With SCAN, we obtain for Mg6SSe5 [C2/m] a m_h* (harmonic average over directions) of 0.424 m₀. Calculations on a Sb substitutional on vanadium (Sb_V) in Ta2VO6 [P42/mnm] (sublattice concentration 1/4) with BEEF-vdW (remark: not the ground state; doubtful: the moment doesn't fit the electron count, so bands are partly filled on this k-mesh) yield a net spin magnetisation per cell of 8.67 Bohr magnetons and a highest spin moment of any atom of 2.428 Bohr magnetons. Calculations on a neutral missing Bi atom (V_Bi) in demicheleite-(I) (bismuth thioiodide) [Pnma] (supercell size: 24 atoms, reference: pure elements) with r2SCAN+D3(BJ) yield a defect formation energy of 3.31 eV. With HSE06, we obtain for the NiAl5(10-10) surface [P-3m1] (slab thickness = 4.9 Å) (remark: doubtful: it includes the strain energy of another functional's geometry) a surface energy γ of 1.06 J/m^2. Calculations on Pt2Cu5 [C2/c] with PET-OMat-S (machine-learned potential) yield a cell volume per atom of 13.1 Å³/atom. With GGA-PBEsol, we obtain for a (311)-oriented surface of Cu2O (red copper oxide) [Pn-3m] (slab thickness = 7.6 Å) a surface energy γ of 1.19 J/m^2. Calculations on LaCe3Co2Ni2N2 [Fmmm] with GGA-PBEsol yield a calculated E_gap of 0.00 eV. Calculations on CdTe (cadmium(II) telluride) [Pbca] with HISS+SOC yield a calculated min. direct gap of 1.670 eV. Experimentally, CdTe (zinc blende, F-43m) has a band gap of 1.47 eV (298 K). With r²SCAN, we obtain for a neutral missing Ga atom (V_Ga) in Al3GaSb3As [R3m] (32 atoms per supercell) (remark: doubtful: the moment doesn't fit the electron count, so bands are partly filled on this k-mesh) a net spin magnetisation per cell of 1.889 Bohr magnetons and a highest spin moment of any atom of 0.183 Bohr magnetons. Calculations on the BaSrPBr(11-20) surface [R3m] (slab thickness = 9.0 Å) with HSE06 yield a surface energy γ of 0.61 J/m^2. With PBEsol+D3(BJ), we obtain for a N substitutional on O (N_O) (site 1 of 2) in SrZnO2 (strontium zincate) [Pna21] (sublattice concentration 1/16) (remark: doubtful: it includes the strain energy of another functional's geometry) a substitutional energy of 4.70 eV. With GGA-PBEsol, we obtain for the (110) surface of VMn5Ga4 [P4/mmm] (8.0 Å film) (remark: doubtful) an avg. NN distance r_NN of 2.486 Å, a slab thickness between the outermost nuclei of 6.764 Å and a closest atom–atom distance of 2.402 Å. With HSE06, we obtain for a Cd substitutional on Au (Cd_Au) (11-fold site) in Au2Zn3Sn2 [P63/mmc] (sublattice concentration 1/12) (remark: doubtful) a substitutional energy of 1.15 eV. With GGA-PBEsol, we obtain for the (10-10) surface of Be3ZnCd2Se3Te3 [P31m] (6.1 Å film) a VBM depth below vacuum of 5.66 eV. With PET-OMAD-S (machine-learned potential), we obtain for a neutral missing Al atom (V_Al) in NbAlC [P4/nmm] (supercell size: 48 atoms, reference: pure elements) a defect formation energy of 0.85 eV. Calculations on Y3Ge2Si2 [C2/m] with r²SCAN yield a formation enthalpy of -0.83 eV/atom. With TASK, we obtain for a nanosheet of AsP3 (remark: doubtful) a VBM depth below vacuum of 5.91 eV. With GGA-PBEsol, we obtain for a neutral missing Sr atom (V_Sr) in Sr2YAsO6 [R-3] (supercell size: 30 atoms, reference: pure elements) a defect formation energy of 8.77 eV. Calculations on the SiSn(001) surface [I213] (3.6 Å layer with hydrogen surface passivation) with r2SCAN+SOC yield a VBM depth below vacuum of 4.90 eV. Calculations on Co2ZrSi2 [I4/mmm] with r²SCAN yield a C33 of 355.8 GPa, a C44 of 130.2 GPa, a Voigt-Reuss-Hill Poisson ratio ν_VRH of 0.238, a polycrystalline longitudinal elastic wave velocity v_l of 7.447 km s⁻¹, a polycrystalline transverse sound velocity of 4.364 km s⁻¹ and a θ_D from elastic constants of 608.3 K. With HSE06, we obtain for the YPd2ZnGa2(10-10) surface [P-3m1] (slab thickness = 11.0 Å) a calculated E_gap of 0.00 eV. Calculations on Te substituting for Al (13-fold site) in Fe3Al2Si3 [P-1] (1 in 8) with TASK (remark: doubtful) yield a net spin magnetisation per cell of 3 Bohr magnetons and a highest spin moment of any atom of 1.363 Bohr magnetons. With r²SCAN, we obtain for the NbAu2(001) surface [Cmcm] (slab thickness = 12.0 Å) a DOS within ~0.2 eV of E_F of 0.514 states/eV per atom. Calculations on TlFeF6 [R-3] with PBE0 yield a calculated largest spacing between adjacent energy levels near the Fermi level of 4.894 eV, a calculated electronic gap between occupied and empty levels of 4.894 eV and a highest spin moment of any atom of 4.359 Bohr magnetons.